DFT results

1. orthorhombic InCdAsS (space group Pca2_1, orthorhombic): r2SCAN+rVV10 density 5.23 g cm⁻³, decomposition energy ΔE_d (compound minus competing phases) 22 meV atom⁻¹, cohesive energy E_c 3.08 eV per atom
2. monoclinic ZnCd2Te3 (space group Cc, monoclinic): DFT-r2SCAN density 5.67 g cm⁻³, decomposition energy ΔE_d (compound minus competing phases) 5 meV atom⁻¹, cohesive energy E_c 2.30 eV per atom
3. D8m W5Si3: DFT-r2SCAN density 14.38 g cm⁻³, decomposition energy ΔE_d (compound minus competing phases) 175 meV atom⁻¹, cohesive energy E_c 6.73 eV per atom, density of states at the Fermi energy 0.68 per eV per atom; vs expt.: density = 14.523 g/cm³ (tetragonal)
4. monoclinic BiNdO4 (space group C2/c, monoclinic): DFT-r2SCAN density 8.10 g cm⁻³, decomposition energy ΔE_d (compound minus competing phases) 10 meV atom⁻¹
5. rhombohedral HgTb4S2 (space group R-3m, rhombohedral): DFT-r2SCAN density 8.48 g cm⁻³, decomposition energy ΔE_d (compound minus competing phases) 97 meV atom⁻¹, density of states at the Fermi energy 0.47 per eV per atom
6. tetragonal Ga3Rh4Y (space group P4/mmm, tetragonal): DFT-r2SCAN density 9.80 g cm⁻³, decomposition energy ΔE_d (compound minus competing phases) 90 meV atom⁻¹, cohesive energy E_c 5.03 eV per atom, density of states at the Fermi energy 0.30 per eV per atom
7. tetragonal TiGeO4 (space group P-42_1m, tetragonal): r2SCAN+rVV10 density 5.19 g cm⁻³, decomposition energy ΔE_d (compound minus competing phases) 45 meV atom⁻¹, cohesive energy E_c 5.97 eV per atom
8. rhombohedral BiCsS2 (space group R-3m, rhombohedral): r2SCAN+rVV10 density 5.60 g cm⁻³, decomposition energy ΔE_d (compound minus competing phases) -27 meV atom⁻¹, cohesive energy E_c 3.30 eV per atom